Computed values

tetragonal AgCuMgSnTe4 (space group I-4, tetragonal), -2% [001] uniaxial strain; r²SCAN; a 6.415 Å; lattice constant c 12.28 Å; mass density 5.419 g cm⁻³; average nearest-neighbor distance ⟨d_NN⟩ 2.656 Å; shortest Te–neighbor distance in the first coordination shell 2.570 Å; maximum distance from Te to its first-shell neighbors 2.821 Å
tetragonal Al3N2P (space group I-4m2, tetragonal); r2SCAN+D3(BJ); formation energy from the elements -1.09 eV atom⁻¹
rhombohedral ordered AlAs0.4Sb0.6 (space group R-3m, rhombohedral); PET-OMAD-S (machine-learned potential); wavenumber of the lowest-lying optical phonon at the Brillouin zone centre (negative if imaginary) 50.10 cm⁻¹
rhombohedral RbK2Cu3As2 (space group R-3m, rhombohedral); r²SCAN; formation energy from the elements -0.40 eV atom⁻¹